DFT results

compound, space group, functional, result
(HBr)2(HI), Cmc21, r2SCAN+rVV10, electron mass (along c) 0.30 m_e; electron mass (along b) 0.31 m_e
Hg-1201 (Ba2CuHgO4), P4/mmm, DFT (r2SCAN), electron mass (in the ab plane) 0.65 m_e
C6H14N2O2Si, P-1, r2SCAN+rVV10, electron mass (at 9° from [10−1]) 1.7 m_e; electron mass (at 12° from [1−10]) 2.1 m_e; electron mass (at 16° from [111]) 4.2 m_e
diamminedichloronickel(II) (Ni(NH3)2Cl2), C2/m, r2SCAN+U+rVV10, electron mass (along c) 2.1 m_e; electron mass (along b) 9.5 m_e
Rb2Ce2US6, C2/m, r2SCAN+rVV10, electron mass (along a) 8.8 m_e; electron mass (along b) 10 m_e
DyZnPO, R-3m, DFT (r2SCAN), electron mass (in the ab plane) 0.68 m_e; electron mass (along c) 0.91 m_e
KBi3O4Br2, Amm2, DFT (r2SCAN), electron mass (along a) 0.39 m_e; electron mass (along b) 0.39 m_e; electron mass (along c) 11 m_e
CuMn5(PO4)4, P21, r2SCAN+U, electron mass (along a) 1.2 m_e
K2TlUSe4, P2/m, r2SCAN+rVV10, electron mass (along b) 3.5 m_e; electron mass (along c) 42 m_e
SrCaZnP2, Cmc21, DFT (r2SCAN), electron mass (along c) 0.37 m_e; electron mass (along a) 0.42 m_e; electron mass (along b) 5.8 m_e
FrTbO2, P63/mmc, DFT (r2SCAN), electron mass (in the ab plane) 0.35 m_e; electron mass (along c) 0.75 m_e
Li2CuNbS4, Pmn21, DFT (r2SCAN), electron mass (along c) 1.3 m_e; electron mass (along a) 2.1 m_e; electron mass (along b) 5.1 m_e
Sr2ZrWO6, P-1, r2SCAN+U, electron mass (at 3° from a) 0.46 m_e; electron mass (at 3° from b) 0.48 m_e; electron mass (normal to the ab plane) 18 m_e
MgCoGe2O6, P-1, r2SCAN+U, electron mass (at 13° from a) 0.35 m_e; electron mass (at 19° from the normal to the ac plane) 0.38 m_e; electron mass (at 12° from the normal to the ab plane) 0.39 m_e
Ba2MgRe2N6, R-3m, DFT (r2SCAN), electron mass (in the ab plane) 1.2 m_e; electron mass (along c) 0.73 m_e
Na3ScCr2O6, C2/m, r2SCAN+U, electron mass (at 5° from the normal to the bc plane) 3.4 m_e; electron mass (along b) 4.6 m_e; electron mass (at 5° from c) 7.7 m_e
Cs2CuI2Cl4, I4/mmm, r2SCAN+rVV10, electron mass (in the ab plane) 1.9 m_e; electron mass (along c) 0.53 m_e
copper oxoselenite-II, -, DFT (r2SCAN), electron mass (along b) 3.2 m_e; electron mass (at 4° from a) 4.5 m_e; electron mass (at 4° from the normal to the ab plane) 18 m_e
Tl2ThF6, P-62m, DFT (r2SCAN), electron mass (in the ab plane) 1.2 m_e; electron mass (along c) 0.29 m_e
SrGeMoO5, C2/c, r2SCAN+U, electron mass (along c) 0.91 m_e; electron mass (normal to the bc plane) 7.0 m_e
RbLuBeF6, P21/m, DFT (r2SCAN), electron mass (at 2° from [101]) 0.55 m_e; electron mass (along b) 0.56 m_e; electron mass (at 5° from [10−1]) 0.60 m_e
Ca2(O2)F2, C2/m, DFT (r2SCAN), electron mass (at 9° from [10−1]) 0.99 m_e; electron mass (along b) 1.1 m_e; electron mass (at 8° from [101]) 7.3 m_e
C28H24O4, P-1, r2SCAN+rVV10, electron mass (at 15° from a) 2.9 m_e; electron mass (at 15° from the normal to the ac plane) 10 m_e
ordered Cs0.5Na0.5MgAs, P4mm, r2SCAN+rVV10, electron mass (in the ab plane) 0.17 m_e; electron mass (along c) 0.23 m_e